{"formula": "ScTi2BiO6", "sg": "I4mm", "xc": "PBEsol+DMFT", "largest long-lived d-shell local moment in the paramagnetic state [Bohr magnetons]": 0.940, "maximum instantaneous local moment of a d shell [Bohr magnetons]": 1.397, "mass enhancement factor": 4.162}
{"formula": "Y₂Sc₃GaN₆", "sg": "Pm", "xc": "DFT-HSE06", "ΔHf [eV atom⁻¹]": -1.6}
{"formula": "MnFePtCo", "sg": "Imm2", "xc": "MACE-MPA-0 (machine-learned potential)", "shear modulus (VRH average) [GPa]": 84.25, "Young's modulus E in the Hill approximation [GPa]": 217.6, "highest Gamma-point phonon wavenumber of the calculated cell [cm^-1]": 250.3, "Poisson's ratio (Hill)": 0.291, "longitudinal acoustic velocity (polycrystalline average) [km/s]": 4.947, "vt (polycrystal) [km/s]": 2.686}
{"formula": "NbPt₃", "sg": "Pm3̄m", "case": "uniaxial strain ∥ [001]: +1.5%, transverse dimensions constant", "xc": "DFT (LDA)", "calculated VBM–CBM gap [eV]": 0.0}
{"formula": "BaCaSn2O6", "sg": "P4/mmm", "xc": "v2-sregTM", "electron effective mass m* [mₑ]": 0.21}
{"formula": "GeSi₁₀C₅", "sg": "P3m1", "xc": "vdW-DF3-opt2", "mean density of states in a window of roughly ±0.4 eV centred on EF [states/eV per atom]": 0.197}
{"formula": "Ti₅Al₂C₂N", "sg": "R3̄m", "xc": "DFT-PBEsol", "ΔHf [eV atom⁻¹]": -1.0}
{"formula": "Mg₄Zn₃CdSe₈", "sg": "C2", "case": "uniaxial strain ∥ [001]: +4.5%, transverse dimensions constant", "xc": "DFT-HSE06", "mean nearest-neighbor separation [angstrom]": 2.537, "distance from selenium to the closest atom in its first coordination shell [angstrom]": 2.487, "longest Se bond length in the first coordination shell [angstrom]": 2.679}